We ran r2SCAN+rVV10 on a metal-ferroelectric-metal stack of (001)-oriented P4mm BaTiO3 and Cr(001) electrodes at zero bias (16 cation planes thick, ending in TiO2 below and BaO above, bcc Cr strained to fit the film, single domain, polarized away from the top interface, reached by spontaneous reversal from the opposite polarity, planes counted from the interface that the polarization points away from) (remark: not checked against measurements) and found that its average Bader charge of the cations in cation plane 13 is 1.56 e, its average Bader charge of the cations in cation plane 14 is 2.28 e, its average Bader charge of the cations in cation plane 15 is 1.57 e and its average Bader charge of the cations in cation plane 16 is 1.85 e.
We ran r2SCAN+rVV10 on ferroelectric orthorhombic (Pca2_1) Hf0.5Zr0.5O2(001) sandwiched between short-circuited Si-terminated CoSi2(001) electrodes (16 cation planes thick, ordered alloy, fluorite-type CoSi2 strained to fit the film, abrupt single-domain model, polarization counted from cubic fluorite, planes counted from the interface that the polarization points away from) (remark: not checked against measurements; the electrode is strained by up to 5.1%) and found that its average Bader charge of the cations in cation plane 13 is 2.67 e, its average Bader charge of the cations in cation plane 14 is 2.67 e, its average Bader charge of the cations in cation plane 15 is 2.66 e and its average Bader charge of the cations in cation plane 16 is 2.30 e.
We ran r2SCAN+rVV10 on a shorted BaTiO3 FeCAP (P4mm phase, (001) orientation) with SrO-terminated SrRuO3(001) on both sides (17 cation-containing layers counted from one interface to the other in the polarization direction, TiO2 facing the electrodes, film at -0.6% equibiaxial strain, cubic SrRuO3 perovskite strained into registry with it, atomically abrupt, monodomain) (remark: not checked against measurements) and found that its average Bader charge of the cations in cation plane 13 is 2.30 e, its average Bader charge of the cations in cation plane 14 is 1.56 e, its average Bader charge of the cations in cation plane 15 is 2.30 e, its average Bader charge of the cations in cation plane 16 is 1.56 e and its average Bader charge of the cations in cation plane 17 is 2.29 e.
We ran r2SCAN+rVV10 on a shorted capacitor of tetragonal (P4mm) PbTiO3 (001) between Pt(001) electrodes (17 cation planes thick, ending in TiO2, fcc Pt strained to fit the film, abrupt single-domain model, with Zr in place of all the outermost cations at its top interface, polarized toward the top interface, planes counted from the interface that the polarization points away from) (remark: not checked against measurements) and found that its average Bader charge of the cations in cation plane 13 is 2.28 e, its average Bader charge of the cations in cation plane 14 is 1.42 e, its average Bader charge of the cations in cation plane 15 is 2.27 e, its average Bader charge of the cations in cation plane 16 is 1.45 e and its average Bader charge of the cations in cation plane 17 is 2.50 e.